Computed values

According to r2SCAN, CaMgAu4Sn2 (R-3m) has an atomic volume of 21.0 Å3/atom.
At the r2SCAN level, Hf2AuZn2 (P4/mbm) shows an atomic volume of 17.5 Å3/atom.
According to r2SCAN, AgAu12Zn3 (P4/mmm) has an atomic volume of 16.9 Å3/atom.
At the r2SCAN+U level, Li3TiV3O8 (C2/m) shows an atomic volume of 9.7 Å3/atom.
According to r2SCAN+rVV10, ThTe2At2 (C2/m) has an atomic volume of 42.1 Å3/atom.
According to r2SCAN, La2Pd3AgAs4 (P-4m2) has an atomic volume of 20.2 Å3/atom.
At the r2SCAN+rVV10 level, C13H10AgF3N4O3S (P-1) shows an atomic volume of 10.7 Å3/atom.
According to r2SCAN, HfFeCoGa (F-43m) has an atomic volume of 13.8 Å3/atom.
According to r2SCAN+rVV10, Tl2Ga2Te3 (C2/m) has an atomic volume of 32.5 Å3/atom.
At the r2SCAN+U level, FeRu3O6 (Cmmm) shows an atomic volume of 11.1 Å3/atom.
At the r2SCAN level, La2IrIn (P4/mmm) shows an atomic volume of 27.2 Å3/atom.
According to r2SCAN, Ti6BiSb (Amm2) has an atomic volume of 18.2 Å3/atom.